Computed values

formula; symmetry; method; remark; result
Mo₃Cu; Pm3̄n; r²SCAN+rVV10; doubtful: the average over energy may be far from the value at the Fermi level itself, and can even change the other way; density of electronic states g(E) within roughly 0.2 eV on either side of the Fermi level 0.718 states/eV per atom
YZr₂B₆; P6/mmm; MACE-MPA-0 (machine-learned potential); -; "single-crystal elastic constant C44 202.3 GPa; VRH Poisson's ratio 0.173; polycrystalline P-wave velocity 9.268 km/s; speed of sound (shear waves, polycrystal) 5.827 km/s; Debye temperature from elastic constants 861.0 K"